Computed values

LaPd2GeSb (space group P4/nmm), (110) surface, 8.9 Å film
functional: HSE12
remark: doubtful: it includes the strain energy of another functional's geometry
γ_surf: 1.1 J m⁻²

Sc2ZrN3 (space group P-3m1), (10-10) surface, 13.8 Å film
functional: r²SCAN
γ_surf: 2.8 J m⁻²

Zr6VGa2(10-10) slab (space group P-62m), 6.5 Å thick
functional: HSE
remark: doubtful: it includes the strain energy of another functional's geometry
γ_surf: 1.9 J m⁻²

Ba2PtCuZn6 (space group R-3m), (10-10) surface, 7.6 Å film
functional: r2SCAN+SOC
remark: doubtful: it includes the strain energy of another functional's geometry
γ_surf: 0.9 J m⁻²